First-principles data

* rock-salt EuS, +1.6% [111] uniaxial strain: DFT (PBEsol) (remark: doubtful) DOS within ~0.2 eV of EF 0.703 states/eV per atom, spin polarisation near the Fermi level 82.50 %